A neutral Ag vacancy defect (Vac_Ag) (site 1 of 3) in Ag12Ba (C2/m) (26-atom cell) was studied in BEEF-vdW, where its density of states within about 0.4 eV of the Fermi level equals 0.285 states/eV per atom. I at the S position (I_S) (8-fold site) in cerium disulfide (P4/nmm) (1 in 16) was studied in HSE06, where its largest spin moment on one atom equals 0.925 μB. Ti2CdMgN4 (Pc) was studied in PBEsol, where its hole mass (harmonic mean over directions) equals 1.016 m_e. A neutral In vacancy defect (Vac_In) (site 2 of 3) in In6Ag6Ba (C2/m) (26-atom cell, from the pure elements) was studied in r2SCAN, where its formation energy equals 1.15 eV. Within PBEsol, Tl at the In position (Tl_In) (site 2 of 3) in In4CuAg3Te8 (P-4) (1 in 8) is found to have a substitution energy of 0.63 eV. LaO3(100) surface (Cmcm) (10.1 Å film) was studied in r2SCAN, where its surface energy equals 1.33 J/m2. Within r2SCAN, C at the P position (C_P) (6-fold site) in V6MgP4 (P-6m2) (1 in 12) is found to have a density of states within about 0.4 eV of the Fermi level of 0.749 states/eV per atom. Within HSE06, iron dititanate(001) surface (Cmcm) (15.0 Å film) is found to have a surface energy of 1.10 J/m2. Within HSEsol, AuK5I4 (I4/mmm) is found to have a calculated smallest direct gap of 3.582 eV and a hole mass (harmonic mean over directions) of 4.771 m_e. Pd5CuSe8 (I-4m2) was studied in AM05, where its density of states within about 0.4 eV of the Fermi level equals 0.508 states/eV per atom. Co5Cr(010) surface (Cm) (6.2 Å film) was studied in PBEsol (remark: doubtful), where its mean distance to the nearest neighbour equals 2.364 Å, its distance between the film's outermost nuclei equals 4.828 Å and its shortest distance between two atoms equals 2.293 Å. Ba2CdAsBi(110) surface (Cmc2_1) (18.3 Å film) was studied in r2SCAN, where its surface energy equals 0.64 J/m2.